[LAK on r2SCAN geometries] amorphous InGaZnO4 of low density (4.75 g/cm³), Ga atom (bonded to 4 O; 3.25 Å from the defect) at an O vacancy holding one H (charge +1; as H on metal; the missing O was bonded to 3 In; nearest metals In at 2.0 Å, In at 2.2 Å, In at 2.3 Å, Ga at 3.2 Å and Zn at 3.6 Å) (remark: such values missed their lab check; a learned potential made the glass): quadrupole coupling C_Q of ⁷¹Ga = 17.8 MHz